First-principles data

Task: estimate the HSE06@PBE result for the (110) facet of thortveitite-type Mg$_{2}$As$_{2}$O$_{7}$ (15.3 Å thick film) (remark: doubtful: the cells may differ in a second way, such as a distortion that only some of them made, so their differences needn't come from the stated change).
Answer: IP 9.04 eV

Q: What does MS2 give for the (100) facet of tetragonal HfO$_{2}$ (5.3 Å thick film)?
A: The IP is 4.78 eV.